{"compound": "Ag2BiGeO5", "space_group": "P-1", "method": "r2SCAN+rVV10", "formation energy [eV/atom]": -1.02}
{"compound": "chromium gallium germanide (Cr2GaGe)", "space_group": "P4/nmm, tetragonal", "method": "DFT-r2SCAN", "formation energy [eV/atom]": -0.01}